Calculations on the point defect I$_\text{S}$ in NbWS$_2$Se$_2$ [P$\bar{6}$m2] (1/8 substitution) with optB88-vdW yield a N(E) within ~0.4 eV of E$_F$ of 0.419 states/eV per atom.
Calculations on Hf3Ti2Se6Te4 [P3m1] with DFT-LDA yield a N(E) within ~0.4 eV of E$_F$ of 0.300 states/eV per atom.